Computed values

Cs2UBr5F (Cm) by r2SCAN+U shifted to the HSE06 gap => refractive index at 589 nm (perpendicular to the bc plane) 1.72, refractive index at 589 nm (along b) 1.74, refractive index at 589 nm (along c) 1.74
NbON (C2/m) by r²SCAN => bulk over shear modulus 3.05, longitudinal sound speed 7.69 km/s, transverse sound speed 3.68 km/s, mean sound speed 4.13 km/s, Debye temperature 517 K, minimum lattice thermal conductivity 1.5 W/(m K)
Sc₄Mg₃Co₂ (P2/m, monoclinic) by r²SCAN => resistivity times mean free path along worst axis 35.5 ×10⁻¹⁶ Ω m²
EuCu₄P₃ (P4/mmm, tetragonal) by r²SCAN => elastic constant (C11) 199 GPa, elastic constant (C12) 49.9 GPa, elastic constant (C13) 82.3 GPa, elastic constant (C33) 173 GPa, elastic constant (C44) 68.9 GPa, elastic constant (C66) 38.7 GPa
Sc3RhO6 (R-3) by r²SCAN => bulk modulus 194 GPa
CoAuO₂ (P6₃/mmc, hexagonal) by r2SCAN+U => hole mass (in the ab plane) 0.48 m_e, hole mass (along c) 3.9 m_e
Li₂CuPdO₄ (P2/m, monoclinic) by r²SCAN => hole mass (at 3° from [101]) 3.1 m_e, hole mass (along b) 3.5 m_e, hole mass (at 7° from [10−1]) 22 m_e
PbCH5SBr3 (Pm) by r²SCAN => energy above hull 4 meV/atom, cohesive energy 3.10 eV/atom, density 3.78 g/cm³, formation energy with spin-orbit coupling -0.432 eV/atom